## trigonal Ni$_{2}$Pd$_{4}$Cu$_{3}$In$_{3}$ in P3m1, no. 156, pressurized to 3 GPa
PBEsol results
remark: doubtful: the average over energy may be far from the value at the Fermi level itself, and can even change the other way
density of states within about 0.4 eV of the Fermi energy: 0.539 states/eV per atom

## hexagonal Hf$_{2}$ZrMo$_{3}$N$_{6}$ in P$\bar{6}$2m, no. 189
LDA results
density of states within about 0.4 eV of the Fermi energy: 0.303 states/eV per atom

## Hf3Fe2Ni in I4/mmm, I4/mmm order with 56% unlike pairs
r²SCAN results
density of states within about 0.4 eV of the Fermi energy: 0.653 states/eV per atom
relative energy E$_{rel}$ (reference: P4/mmm ordering): 2.020 meV atom⁻¹

## monoclinic Cd$_{3}$Y$_{4}$Fe$_{2}$ in P2/m, no. 10, NSP calculation
AM05 results
density of states within about 0.4 eV of the Fermi energy: 1.017 states/eV per atom

## tetragonal CrGeO$_{4}$ in P$\bar{4}$2$_{1}$m, no. 113, in the MoGeO$_{4}$ lattice
vdW-DF-cx results
density of states within about 0.4 eV of the Fermi energy: 0.235 states/eV per atom
spin polarization near E$_{F}$: 99.49 %
maximum atom-resolved spin moment: 2.095 μ_B

## orthorhombic ZrPd$_{6}$Ga in Amm2, no. 38, (001) in-plane biaxial strain of +1%
HSE06 results
density of states within about 0.4 eV of the Fermi energy: 0.218 states/eV per atom

## trigonal ordered Sn$_{1.25}$Si$_{0.75}$Pb in P3m1, no. 156, pressurized to 0.5 GPa
HSE06 results
density of states within about 0.4 eV of the Fermi energy: 0.128 states/eV per atom

## TaTe2 in P-6m2
r²SCAN+D3(BJ) results
density of states within about 0.4 eV of the Fermi energy: 0.685 states/eV per atom

## monoclinic ordered Hf$_{2.5}$Ti$_{0.5}$CN$_{2}$ in C2/m, no. 12, (001) in-plane biaxial strain of +0.5%
r²SCAN results
density of states within about 0.4 eV of the Fermi energy: 0.274 states/eV per atom
energy difference ΔE with respect to the unstrained lattice: 1.026 meV atom⁻¹
avg. in-plane stress (+ = tension): 3.053 GPa

## Ta3ReS8 in P-6m2, #187, (0001)-plane biaxial strain: +4.5%
r²SCAN+D3(BJ) results
density of states within about 0.4 eV of the Fermi energy: 0.598 states/eV per atom
energy difference ΔE with respect to the unstrained lattice: 63.06 meV atom⁻¹
avg. in-plane stress (+ = tension): 11.05 GPa

## tetragonal Mn$_{2}$RuGa$_{3}$ in P4/mmm, no. 123
PBEsol results
remark: doubtful: it relaxed to a cell whose proportions differ from the given one's by over 8%
density of states within about 0.4 eV of the Fermi energy: 0.736 states/eV per atom
maximum atom-resolved spin moment: 2.070 μ_B

## MnP-type PdSn
MN15-L results
density of states within about 0.4 eV of the Fermi energy: 0.239 states/eV per atom

## trigonal WMo$_{2}$O$_{8}$ in P$\bar{3}$m1, no. 164, +3% (001) biaxial strain, out-of-plane dimension fixed
r²SCAN+rVV10 results
density of states within about 0.4 eV of the Fermi energy: 0.301 states/eV per atom
energy difference ΔE with respect to the unstrained lattice: 16.64 meV atom⁻¹
avg. in-plane stress (+ = tension): 5.965 GPa

## NbPdSi in Pnma, +2% uniaxial strain along [100], other dimensions held
optB86b-vdW results
density of states within about 0.4 eV of the Fermi energy: 0.568 states/eV per atom

## orthorhombic PbSn$_{2}$HgTe$_{4}$ in Imma, no. 74, Imma-ordered, unlike-pair fraction 62%
PBEsol results
density of states within about 0.4 eV of the Fermi energy: 0.352 states/eV per atom
relative energy E$_{rel}$ (reference: P2/m ordering): 2.057 meV atom⁻¹

## N2Te3O2 in C2/c
r²SCAN+D3(BJ) results
remark: doubtful
density of states within about 0.4 eV of the Fermi energy: 0.155 states/eV per atom

## tetragonal SnPtNi$_{6}$ in P4/mmm, no. 123
AM05 results
density of states within about 0.4 eV of the Fermi energy: 1.311 states/eV per atom
spin polarization near E$_{F}$: -25.07 %
maximum atom-resolved spin moment: 0.670 μ_B

## orthorhombic ScGeTe$_{4}$ in Cmc2$_{1}$, no. 36, pressurized to 1.5 GPa
LDA results
density of states within about 0.4 eV of the Fermi energy: 0.419 states/eV per atom

## orthorhombic ordered Sc$_{3}$Cu$_{2}$Al$_{0.5}$In$_{0.5}$ in Cmmm, no. 65
PBEsol results
remark: doubtful: it relaxed to a cell whose proportions differ from the given one's by over 8%
density of states within about 0.4 eV of the Fermi energy: 0.818 states/eV per atom
relative energy E$_{rel}$ (reference: I4/mmm ordering): -1.311 meV atom⁻¹

## Pb8SiC7 in P3m1, at 2 GPa
LAK results
density of states within about 0.4 eV of the Fermi energy: 0.289 states/eV per atom

## monoclinic HfZr$_{5}$C$_{3}$N$_{3}$ in Cm, no. 8, -3.6% (001) biaxial strain, out-of-plane dimension fixed
PBEsol results
density of states within about 0.4 eV of the Fermi energy: 0.292 states/eV per atom
energy difference ΔE with respect to the unstrained lattice: 65.84 meV atom⁻¹
avg. in-plane stress (+ = tension): -26.00 GPa

## orthorhombic ordered WSTe$_{0.5}$Se$_{0.5}$ in Imm2, no. 44
LDA results
density of states within about 0.4 eV of the Fermi energy: 0.504 states/eV per atom

## trigonal La$_{3}$TiAl$_{2}$O$_{9}$ in P$\bar{3}$m1, no. 164, pressurized to 3 GPa
PBEsol results
density of states within about 0.4 eV of the Fermi energy: 0.332 states/eV per atom
spin polarization near E$_{F}$: 43.80 %
maximum atom-resolved spin moment: 0.504 μ_B

## monoclinic HfZr$_{2}$VN$_{4}$ in Cm, no. 8, +0.75% axial strain in the [100] direction
PBEsol results
density of states within about 0.4 eV of the Fermi energy: 0.410 states/eV per atom
maximum atom-resolved spin moment: 0.941 μ_B
energy difference ΔE with respect to the unstrained lattice: 0.667 meV atom⁻¹
uniaxial normal stress (compression negative): 2.762 GPa